Calculated properties

cubic Y₂O₃ (Ia-3, #206), Al_Y–Oᵢ, charge +1, spin 1/2, on the Y site with 6 O at a mean 2.28 Å, about C1 symmetry, nucleus: O with 1 O at 1.44 Å and 3 Y at 2.24 to 2.37 Å, 3.42 Å from the atom with the most spin by HSE (remark: this charge is never the stable one) -> principal ¹⁷O hyperfine value (smallest in size) 3.34 MHz, principal ¹⁷O hyperfine value (middle in size) 5.97 MHz, principal ¹⁷O hyperfine value (largest in size) -16.7 MHz, core-polarization part of the isotropic ¹⁷O hyperfine coupling 4.47 MHz
monoclinic HfO₂, C_O–Ca_Hf, charge -1, spin 1/2, on the O site with 3 Hf at a mean 2.08 Å, about C1 symmetry, nucleus: O with 3 Hf at 2.04 to 2.14 Å, 2.72 Å from the atom with the most spin by HSE -> principal ¹⁷O hyperfine value (smallest in size) -5.32 MHz, principal ¹⁷O hyperfine value (middle in size) -5.69 MHz, principal ¹⁷O hyperfine value (largest in size) -17.9 MHz, core-polarization part of the isotropic ¹⁷O hyperfine coupling 3.17 MHz
monoclinic ZrO₂, Hf_Zr–Si_Zr, charge -1, spin 1/2, about C1 symmetry, nucleus: O with 3 Zr at 2.08 to 2.18 Å, 2.69 Å from the atom with the most spin by HSE -> principal ¹⁷O hyperfine value (smallest in size) -21.5 MHz, principal ¹⁷O hyperfine value (middle in size) -21.6 MHz, principal ¹⁷O hyperfine value (largest in size) -32.1 MHz, core-polarization part of the isotropic ¹⁷O hyperfine coupling 2.21 MHz
α-Al2O3 (R-3c), Ca on Al's site next to Y on Al's site, charge 0, spin 1/2, about C1 symmetry, nucleus: O with 4 Al at 1.85 to 1.99 Å, 2.54 Å from the atom with the most spin by HSE -> principal ¹⁷O hyperfine value (smallest in size) 1.80 MHz, principal ¹⁷O hyperfine value (middle in size) 1.85 MHz, principal ¹⁷O hyperfine value (largest in size) -25.2 MHz, core-polarization part of the isotropic ¹⁷O hyperfine coupling 7.30 MHz
HfSiO4 (I41/amd), Fe on Hf's site, charge +1, spin 7/2, about C1 symmetry, nucleus: O with 1 Si at 1.63 Å, 1 Fe at 1.98 Å and 1 Hf at 2.26 Å, 1.98 Å from the atom with the most spin by HSE -> principal ¹⁷O hyperfine value (smallest in size) -10.0 MHz, principal ¹⁷O hyperfine value (middle in size) -11.4 MHz, principal ¹⁷O hyperfine value (largest in size) -15.1 MHz, core-polarization part of the isotropic ¹⁷O hyperfine coupling 1.82 MHz
beta-Ga₂O₃ (C2/m, #12), Li_Ga, charge 0, spin 1, on the Ga site with 4 O at a mean 1.84 Å, about C1 symmetry, nucleus: O with 3 Ga at 1.85 to 2.00 Å, 4.93 Å from the atom with the most spin by HSE -> principal ¹⁷O hyperfine value (smallest in size) -4.39 MHz, principal ¹⁷O hyperfine value (middle in size) -4.43 MHz, principal ¹⁷O hyperfine value (largest in size) -37.1 MHz, core-polarization part of the isotropic ¹⁷O hyperfine coupling 9.20 MHz
α-quartz SiO2 (P3221), B on Si's site next to interstitial K, charge +1, spin 1/2, about C1 symmetry, nucleus: O with 2 Si at 1.60 to 1.62 Å, 2.48 Å from the atom with the most spin by HSE -> principal ¹⁷O hyperfine value (smallest in size) -2.83 MHz, principal ¹⁷O hyperfine value (middle in size) -2.99 MHz, principal ¹⁷O hyperfine value (largest in size) -35.9 MHz, core-polarization part of the isotropic ¹⁷O hyperfine coupling 8.77 MHz
HfZrO₄ (Pc, #7), Y_Hf–Hᵢ, polar orthorhombic phase, Hf and Zr in alternate (001) planes, charge +1, spin 1/2, about C1 symmetry, nucleus: O with 2 Zr at 2.11 to 2.16 Å, 1 O at 2.34 Å and 1 Y at 2.38 Å, with the most spin by HSE -> principal ¹⁷O hyperfine value (smallest in size) 42.9 MHz, principal ¹⁷O hyperfine value (middle in size) 44.3 MHz, principal ¹⁷O hyperfine value (largest in size) -242 MHz, core-polarization part of the isotropic ¹⁷O hyperfine coupling 81.8 MHz